Calculated properties

At the r²SCAN+rVV10 level, Ca3MgBr2Cl6 (C2/m) shows an energy separation ΔE to the next valence band of 0.02 eV. According to DFT-r2SCAN, AlO₆SbZr (P4₂nm, tetragonal) has an energy separation ΔE to the next valence band of 0.33 eV. At the r²SCAN+rVV10 level, C₆H₉BBr₃P (P2₁/c, monoclinic) shows an energy separation ΔE to the next valence band of 0.00 eV. At the DFT-r2SCAN level, H₂MgO₈S₂ (P2₁/c, monoclinic) shows an energy separation ΔE to the next valence band of 0.00 eV.